DFT results

r²SCAN on HSE06 geometries run on wurtzite ZnO, Pd_Zn center, charge 0, spin 1, about Cs symmetry, nucleus: Zn with 4 O at 1.97 to 1.98 Å, 3.2 Å from the atom with the most spin finished: eQV_zz/h (⁶⁷Zn) = 3.21 MHz, net spin within the atom's Voronoi cell = 0.003 electrons
HSE run on hexagonal La2O3 [P-3m1], Zn_La center, charge -2, spin 1/2, about Cs symmetry, nucleus: Zn with 3 O at 2.13 to 2.14 Å, part of the defect and with the most spin (remark: this charge is never the stable one) finished: eQV_zz/h (⁶⁷Zn) = 6.57 MHz, quadrupolar asymmetry parameter ηQ = 0.10, net spin within the atom's Voronoi cell = 0.477 electrons, spin-up minus spin-down s occupation in the atom's PAW sphere = 0.188 electrons, Np↑ − Np↓ in the atom's PAW sphere = 0.052 electrons, d-orbital spin population in the atom's PAW sphere = -0.002 electrons